Calculations on an added Rh atom in a-LaAlO3 (charge 0 e, most stable site in each amorphous cell, cell-averaged) with r2SCAN+rVV10 on r2SCAN geometries (remark: not checked against measurements; a learned potential made the glass) yield a heat of solution relative to bulk Rh of 2.51 eV and a solution energy relative to a free rhodium atom of -3.28 eV.

Calculations on an extra Nb atom in hydrogenated amorphous silicon nitride (SiN:H) with 20% H (charge 0, mean over cells' lowest sites) with r²SCAN (remark: this method missed its lab check; the glass is a bond-switching model) yield a d_NN of Nb of 1.83 Å.

Calculations on an O atom (of a hydroxyl; neighbours In at 2.14 Å (which has 5 O), In at 2.18 Å (6 O), In at 2.59 Å (6 O); H at 1.003 Å; 1.0 Å from the defect) at interstitial H (charge -1; as a hydroxyl; nearest metals In at 2.6 Å, In at 2.6 Å, In at 2.6 Å, Ga at 2.7 Å and Zn at 2.9 Å) in In-Ga-Zn oxide (amorphous, 5:1:6 metal atomic ratio) with HSE06 on r2SCAN geometries (remark: such values missed their lab check; a learned potential made the glass; it may ionize in a larger cell; metals trap two of the electrons, and in HSE06 such forms are almost never as stable as charge +1; includes a lasting rearrangement of the glass; the sign means little, as η is near 1) yield a nuclear quadrupole coupling constant C_Q of ¹⁷O of -3.75 MHz and an electric field gradient asymmetry parameter of 0.98.

Calculations on AbbA BaaB AbbA BaaB-stacked 4-layer GaS (stacking listed bottom to top, anions in uppercase) with r2SCAN+rVV10 yield an a (fixed at the monolayer value) of 3.576 Å.

Calculations on a single Zn adatom on Ru(0001), with a full layer of H in fcc hollows with RPBE (remark: the same calculation in r2SCAN+rVV10 missed its lab check on barriers; it may desorb before it hops) yield a hopping barrier along the easiest diffusion direction of 0.053 eV.

Calculations on an In atom (neighbours O at 2.04, 2.07, 2.12, 2.28 and 2.45 Å; nearest metal In at 3.19 Å; 2.77 Å from the defect) at interstitial H (charge +1; as a hydroxyl; nearest metals Zn at 2.5 Å, Zn at 2.6 Å, In at 2.8 Å, In at 2.8 Å and In at 3.2 Å) in In-Ga-Zn oxide (amorphous, 2:1:2 metal atomic ratio) with r²SCAN (remark: not checked against measurements; a learned potential made the glass; includes a lasting rearrangement of the glass; without the cell's charged background, about 0.2 eV higher per unit of positive charge; with the core hole its sign may differ) yield a ΔE_B(In 1s, initial state) with respect to the pristine-film In average of 0.69 eV and a change in the atom's initial-state In 1s binding energy on introducing the defect of 0.58 eV.

With r²SCAN, we obtain for a Zn atom (neighbours O at 1.92, 1.98 and 2.03 Å; nearest metal Ga at 2.62 Å; 2.28 Å from the defect) at an O vacancy holding one H (charge 0; as H on metal; the missing O was bonded to 1 In, 1 Ga and 1 Zn; nearest metals Zn at 2.3 Å, Ga at 2.4 Å, In at 2.6 Å, Ga at 2.9 Å and Zn at 3.1 Å) in In-Ga-Zn oxide (amorphous, 1:4:1 metal atomic ratio) (remark: a learned potential made the glass; this form is never the stable one in HSE06) a spin-up minus spin-down s-electron count in the atomic PAW sphere of 0.045 electrons, a p-orbital spin population in the atom's PAW sphere of 0.047 electrons and a d-orbital spin population in the atom's PAW sphere of 0.012 electrons.

With LAK on r2SCAN geometries, we obtain for a Ga atom (bonded to 4 O; 2.71 Å from the defect) at interstitial H (charge -1; as a hydroxyl; nearest metals Ga at 2.5 Å, Zn at 2.5 Å, Ga at 2.5 Å, Ga at 2.7 Å and Ga at 2.8 Å) in amorphous Ga-Zn-O with Ga:Zn = 2:1 (remark: such values missed their lab check; a learned potential made the glass; metals trap two of the electrons) a ⁷¹Ga NMR quadrupolar coupling parameter C_Q of -13.7 MHz.

Calculations on an O vacancy holding one H (charge 0; as H on metal; the missing O was bonded to 2 In and 2 Ga; nearest metals Ga at 1.9 Å, Ga at 2.1 Å, In at 2.2 Å, In at 2.6 Å and Ga at 3.4 Å) in amorphous In-Ga-O with In:Ga = 2:1 with HSE06 on r2SCAN geometries (remark: not checked against measurements; a learned potential made the glass; the structure isn't a minimum in HSE06; it may ionize in a larger cell; this form is never the stable one in HSE06) yield a standard deviation of the complete electron paramagnetic resonance line shape from hyperfine coupling to indium, gallium and hydrogen nuclei of 513.3 mT, a square root of the second central moment of the full EPR spectrum due to In, Ga and H hyperfine interactions without the nucleus contributing most of 31.7 mT and a spin delocalization (participation ratio, fraction of the ~180-atom cell) of 0.033.

With r²SCAN, we obtain for an O atom (bonded to 3 Ga and 1 Zn; 3.38 Å from the defect) at an O vacancy (charge +2; the missing O was bonded to 2 Ga and 1 Zn; nearest metals Ga at 1.8 Å, Zn at 2.4 Å, Ga at 2.5 Å, Ga at 3.2 Å and Ga at 3.5 Å) in amorphous Ga-Zn oxide (Ga:Zn = 5:1) (remark: such values missed their lab check; a learned potential made the glass) a nuclear quadrupole coupling constant C_Q of ¹⁷O of -3.15 MHz and an electric field gradient asymmetry parameter of 0.65.

Calculations on a vacuum-separated Hf0.5Zr0.5O2 (100) slab containing 6 cation planes and constructed from the non-centrosymmetric orthorhombic structure (space group Pca2_1) (polar axis along c, alternating Hf and Zr planes, 2 NH3 adsorbed per 26 Å² surface cell on each side) with one-shot HSE06 on r2SCAN+rVV10 orbitals and geometries (remark: not checked against measurements; sensitive to the arrangement of H; the k-mesh can miss a band edge) yield an ionization potential (IP) on the positive-polarization side of 4.93 eV.

With r2SCAN ΔSCF on r2SCAN+rVV10 geometries, we obtain for an F atom (bonded to C; F-C 1.33 Å; one of 3 alike) of intact adsorbed hexafluoroacetylacetone (enol) on bare β-Ga2O3(010) (coverage 0.73 per nm²) (remark: not checked against measurements; the surface is metastable, as it has a lower form; at best metastable, as a reacted form is lower; a bond of the surface opens) a core-level F 1s binding-energy shift (relative to F bonded to C in gaseous Hhfac, F-C 1.35 Å) of -0.63 eV, an initial-state part of the F 1s shift (relative to F bonded to C in gaseous Hhfac, F-C 1.35 Å) of 0.18 eV and a final-state (screening) part of the F 1s shift (relative to F bonded to C in gaseous Hhfac, F-C 1.35 Å) of -0.81 eV.

Calculations on a primary Ga recoil in gallium antimonide [F-43m] (single 24.8 eV recoil along [-1 0.15 0.55] in a 144-atom cell at 0 K, 4-fold Sb coordination, launched 46° from the vector to a bonded neighbour, initial line of flight passing 1.2 Å from the Sb atom 4.9 Å ahead) with r2SCAN molecular dynamics yield a recoil atom displacement after 653.06 fs of 0.41 Å, a recoil atom displacement after 976.9 fs of 0.50 Å, a recoil atom displacement after 1464.4 fs of 0.48 Å and a recoil atom displacement after 2196.99 fs of 0.07 Å.

Calculations on substitutional Ru on the Zr site (Ru_Zr) in m-zirconia (q = -1, S = 1/2, approximately C1 symmetry) with DD-PBE0 on HSE06 geometries yield a N↑ − N↓ summed over all O atoms of 0.13 electrons, a N↑ − N↓ summed over all Ru atoms of 0.86 electrons and a N↑ − N↓ summed over all Zr atoms of 0.01 electrons.

Calculations on tetragonal P42/nmc HfO2 with Y and Mo substituting 6.25% and 3.12% of the cations, respectively (fully relaxed, single Hf29Y2MoO64 SQS) with PBEsol (remark: not checked against measurements; the tetragonal cell has distorted in this method) yield a shortest edge length of the pseudo-cubic unit cell of 5.084 Å, an intermediate-length cell edge in the pseudocubic setting of 5.095 Å and a maximum pseudocubic lattice parameter of 5.139 Å.

With LAK on r2SCAN geometries, we obtain for an In atom (bonded to 5 O; 3.13 Å from the defect) at interstitial H (charge -1; as a hydroxyl; nearest metals Zn at 2.4 Å, Zn at 2.5 Å, Zn at 2.5 Å, Zn at 2.5 Å and In at 3.1 Å) in amorphous In-Zn oxide (In:Zn = 1:2) (remark: such values missed their lab check, which had only other elements; a learned potential made the glass; it may ionize in a larger cell; metals trap two of the electrons, and in HSE06 such forms are almost never as stable as charge +1; includes a lasting rearrangement of the glass; the sign means little, as η is near 1) a C_Q (e²qQ/h) of ¹¹⁵In of 189 MHz.